Calculated properties

According to r2SCAN+rVV10, Li/Y co-substituted ZnO in the layered hexagonal phase, kept flat, with cation-site fractions of 4.17% and 4.17%, respectively (stress-free, one quasi-random Zn44Li2Y2O48 cell) has an effective number of nearest neighbors of O of 4.4 and a mean bond length at O sites of 2.029 Å.

According to r2SCAN+rVV10, antipolar Pbca-Hf$_{0.5}$Zr$_{0.5}$O$_{2}$ with 3.12% of the host cations replaced by strontium and 1.56% of the oxygen sites left vacant to compensate (clamped to the polar phase's (001) plane at +3% biaxial strain, in its own lowest orientation, one quasi-random Zr16Hf15SrO63 cell) has an effective number of nearest neighbors of O of 3.3 and a mean bond length at O sites of 2.154 Å.

According to r2SCAN+rVV10, yttrium and vanadium co-doped tetragonal-phase HfO$_{2}$ (P42/nmc), at 9.38% and 9.38% of cation sites, respectively (stress-free, one quasi-random Hf26Y3V3O64 cell) has an effective number of nearest neighbors of O of 2.9 and a mean bond length at O sites of 2.062 Å.

At the r2SCAN+rVV10 level, antipolar orthorhombic (Pbca) HfO2 with Sr on 3.12% of the cation sites and Ta on 6.25% of the cation sites (stress-free, one quasi-random Hf29Ta2SrO64 cell) shows an effective number of nearest neighbors of O of 3.4 and a mean bond length at O sites of 2.127 Å.

At the r2SCAN+rVV10 level, calcium and tungsten co-doped tetragonal-phase ZrO$_{2}$ (P42/nmc), at 3.12% and 3.12% of cation sites, respectively (stress-free, one quasi-random Zr30CaWO64 cell) shows an effective number of nearest neighbors of O of 3.2 and a mean bond length at O sites of 2.136 Å.

At the r2SCAN+rVV10 level, polar orthorhombic (Pca21) Hf$_{0.5}$Zr$_{0.5}$O$_{2}$ with Gd on 12.5% of the cation sites and compensating vacancies on 3.12% of the O sites (clamped to the polar phase's (001) plane at 0% biaxial strain, in its own lowest orientation, one quasi-random Hf14Zr14Gd4O62 cell) shows an effective number of nearest neighbors of O of 3.3 and a mean bond length at O sites of 2.146 Å.

According to r2SCAN+rVV10, polar orthorhombic (Pca21) Hf$_{0.25}$Zr$_{0.75}$O$_{2}$ with Ca on 6.25% of the cation sites and compensating vacancies on 3.12% of the O sites (stress-free, one quasi-random Zr23Hf7Ca2O62 cell) has an effective number of nearest neighbors of O of 3.3 and a mean bond length at O sites of 2.140 Å.

At the r2SCAN+rVV10 level, Li/Ga co-substituted ZnO in the layered hexagonal phase, kept flat, with cation-site fractions of 16.7% and 16.7%, respectively (stress-free, one quasi-random Zn32Li8Ga8O48 cell) shows an effective number of nearest neighbors of O of 4.3 and a mean bond length at O sites of 1.997 Å.